Calculated properties

## MnSi2 in P6222
HSE results
calculated band gap: 0.00 eV

## ordered Sc0.5In0.5N in R-3m, #166, (0001) plane strained biaxially by +2.4%, remaining dimensions unchanged
optB86b-vdW results
energy relative to the unstrained cell: 19.24 meV/atom
mean in-plane stress, positive in tension: 10.31 GPa

## Sn2SSe2Te in P3m1
r2SCAN+rVV10 results
density of states within about 0.2 eV of the Fermi level: 0.182 states/eV per atom

## Ti2VAl2 in Amm2, #38
HSE results
density of states within about 0.2 eV of the Fermi level: 0.562 states/eV per atom